DFT results

| Formula | Symmetry | Functional | Result |
|---|---|---|---|
| tetragonal Tl4Mn3Cl10 | I4/mmm | r²SCAN+U+rVV10 | minimum manganese–chlorine bond distance d_min 2.47 Å; minimum thallium–chlorine bond distance d_min 3.12 Å |
| monoclinic ordered Ag2Ga2.5Al0.5 | P2/m | r2SCAN meta-GGA | minimum silver–gallium bond distance d_min 2.72 Å; NN Ag–Ag separation 2.82 Å; NN Al–Al separation 2.82 Å; NN Ga–Ga separation 2.82 Å |
| tetragonal Na2PtH2 | I4/mmm | r2SCAN meta-GGA | minimum platinum–hydrogen bond distance d_min 1.66 Å; minimum sodium–hydrogen bond distance d_min 2.34 Å |
| orthorhombic Fe3Ni5 | Cmmm | r2SCAN meta-GGA | minimum iron–nickel bond distance d_min 2.48 Å |
| CaFeTeO6 | P-31c | r²SCAN+U | minimum tellurium–oxygen bond distance d_min 1.93 Å; minimum iron–oxygen bond distance d_min 1.95 Å; minimum calcium–oxygen bond distance d_min 2.39 Å |
| Mg5Au2Sn2 | Cmce | r2SCAN meta-GGA | minimum magnesium–gold bond distance d_min 2.72 Å; minimum magnesium–tin bond distance d_min 2.97 Å |
| Y4CuZn3 | P4/mmm | r2SCAN meta-GGA | minimum yttrium–copper bond distance d_min 3.02 Å; minimum yttrium–zinc bond distance d_min 3.07 Å |
| CsPbScF6 | P312 | r2SCAN meta-GGA | minimum scandium–fluorine bond distance d_min 2.03 Å; minimum lead–fluorine bond distance d_min 2.45 Å; minimum cesium–fluorine bond distance d_min 3.04 Å |
| monoclinic K3Ce2ThSe6 | C2/m | r²SCAN+rVV10 | minimum thorium–selenium bond distance d_min 2.94 Å; minimum cerium–selenium bond distance d_min 3.02 Å; minimum potassium–selenium bond distance d_min 3.28 Å |
| tetragonal ordered Cs0.5K0.5CdAs | P4mm | r²SCAN+rVV10 | minimum cadmium–arsenic bond distance d_min 2.78 Å; minimum potassium–arsenic bond distance d_min 3.42 Å; minimum cesium–arsenic bond distance d_min 3.57 Å |
| tetragonal Cs2MoBrCl5 | I4mm | r²SCAN+U+rVV10 | minimum molybdenum–chlorine bond distance d_min 2.39 Å; minimum molybdenum–bromine bond distance d_min 2.59 Å; minimum cesium–bromine bond distance d_min 3.61 Å |
| LuPt2Si | Pnma | r2SCAN meta-GGA | minimum platinum–silicon bond distance d_min 2.46 Å; minimum lutetium–silicon bond distance d_min 2.90 Å |